At the HSE06 level, antisite nitrogen on the aluminum sublattice (N_Al) in aluminum nitride (charge -1, spin 1/2, about Cs symmetry, nucleus: N with 4 Al at 1.80 to 2.22 Å, 2.7 Å from the atom with the most spin) shows a p-orbital spin population in the atom's PAW sphere of 0.017 electrons.

According to rev-vdW-DF2, Al(CH3)2F adsorbed on Al/Ir-terminated IrAl(110) (remark: this method missed its lab check on binding energies) has an adsorption free energy in the harmonic approximation at 200 °C and 10 Pa of -0.59 eV, an adsorption free energy in the harmonic approximation at 300 °C and 10 Pa of -0.30 eV and an adsorption free energy in the harmonic approximation at 400 °C and 10 Pa of -0.01 eV.

At the r²SCAN level, the γ-line for a rigid shift of 1/2[1-10] on the (111) plane of cubic cobalt disilicide (space group Fm-3m) (interplanar spacing at the slip plane 1.57 Å, 2% biaxial tensile strain in the slip plane) shows a slip vector magnitude of 3.834 angstrom.

According to r2SCAN+rVV10, anatase-phase TiO2 with 1 Pb substituted for Ti and 2 H inserted interstitially in a cell of 8 formula units (most stable arrangement identified, P2 cell fully relaxed at 0 GPa, ideal anatase axis convention with a ≤ b) (remark: not checked against measurements) has an a-axis lattice constant of 3.753 angstrom, a unit cell parameter b of 3.753 angstrom, a cell parameter along the c axis of 10.703 angstrom, a V_cell/Z of 37.67 Å^3 and a maximum deviation of the cell angles from 90° of 1.0 degrees.

According to rev-vdW-DF2//r2SCAN+rVV10, the reaction BuSH → SBu* + H* (by S-H scission; BuSH = butanethiol) on pristine amorphous HfO2 (in-plane cell area 1.19 nm²) (remark: not checked against measurements; one patch of a glass that a learned potential made) has a reaction energy with the products still adsorbed and the surface annealed, referenced to the separated reactants of -1.95 eV.

At the transition-state theory on optB88-vdW//r2SCAN+rVV10 level, the reaction SiMe2(NMe2)2 → SiC6H18N2(H)* (in which the surface's O-H bond parts, with what it took from the surface in brackets; SiMe2(NMe2)2 = bis(dimethylamino)dimethylsilane) on TiN(111) with θ(O) = 1 at the next N sites and θ(H) = 1/3 on top of the O (surface cell area 0.93 nm², p = 10 Pa) (remark: r2SCAN+rVV10 missed its lab check on sticking probabilities; no saddle was found; the product can fall back, so it assumes a further step that takes 1 s) shows a log10 of net reaction events per site per second at 150 °C, disregarding competing reactions of 0.8, a log10 of net reaction events per site per second at 250 °C, disregarding competing reactions of -2.2, a log10 of net reaction events per site per second at 350 °C, disregarding competing reactions of -4.1 and a log10 of net reaction events per site per second at 450 °C, disregarding competing reactions of -5.6.

According to HSE06 on r2SCAN geometries, an O atom (bonded to 4 Zn; 3.13 Å from the defect) at an O vacancy (charge +2; the missing O was bonded to 4 Zn; nearest metals Zn at 1.9 Å, Zn at 2.0 Å, Zn at 2.1 Å, Zn at 2.5 Å and Zn at 2.9 Å) in In-Zn-O in the amorphous phase (In:Zn at. ratio 1:5) (remark: such values missed their lab check; a learned potential made the glass) has a ¹⁷O C_Q of -2.06 MHz.

According to ωB97M-V//ωB97X-D3(BJ), the gas-phase dissociation CrO2Cl(NH2)⁺ → CrOCl(NH2) + O⁺ (remark: not checked against measurements; unsure, as CCSD(T) disagrees; the double hybrid and the other functionals disagree) has an energy of dissociation at 0 K of 7.36 eV.

At the ωB97X-D3(BJ) level, gaseous GeCl(OH)3⁺ (doublet, cation of: chlorotrihydroxygermane) shows a widest angle at germanium between two Ge–O bonds of 118 degrees.

At the r²SCAN level, tetragonal (P42/nmc) Hf0.5Zr0.5O2:Tm with Tm at a cation-site fraction of 18.8% and compensating V_O at an O-site fraction of 4.69% (zero stress, one Hf13Zr13Tm6O61 special quasirandom structure (SQS)) (remark: not checked against measurements; nearer to cubic than to tetragonal) shows a shortest lattice parameter of the pseudocubic cell of 5.131 angstrom, an intermediate pseudo-cubic cell parameter of 5.133 angstrom and a long-axis lattice parameter of the pseudocubic cell of 5.134 angstrom.

According to HSE06 on r2SCAN geometries, an O atom (bonded to 4 In; 3.09 Å from the defect) at an O vacancy holding one H (charge +1; as H on metal; the missing O was bonded to 2 In and 2 Ga; nearest metals Ga at 2.0 Å, In at 2.1 Å, Ga at 2.3 Å, In at 2.7 Å and Ga at 3.3 Å) in In-Ga-O in the amorphous phase (In:Ga at. ratio 3:1) (remark: such values missed their lab check; a learned potential made the glass; the sign means little, as η is near 1) has a ¹⁷O C_Q of -1.52 MHz.

According to transition-state theory on r2SCAN+rVV10, the reaction HfCp(NMe2)3 → C11H22HfN3* + H* (by C-H scission; HfCp(NMe2)3 = (cyclopentadienyl)tris(dimethylamido)hafnium) at a full inhibitor layer of benzaldehyde (bound by benzaldehyde → C7H5O* + ½ H2; 2.5 per nm²) on bare Ru(0001) slab (surface cell area 1.57 nm², p = 10 Pa) (remark: not checked against measurements; a product has no bond to the surface, and might desorb; with estimated vibrations) has a common logarithm of the rate coefficient for the reverse process (per second) at 250 °C of 8.8.